At the r2SCAN level, interstitial H in amorphous In-Mg-Zn oxide (In:Mg:Zn = 3:1:2) (charge -1, as a hydroxyl whose O is bonded to In at 2.13 Å, In at 2.32 Å, In at 2.51 Å, with the next O 1.81 Å from H) (remark: a learned potential made the glass; this method's wavenumbers just missed their lab check) shows an O-H stretching mode frequency (harmonic) of 3282 cm^-1, a d(O–H) of 0.988 Å and a net Bader charge of H of 0.61 e.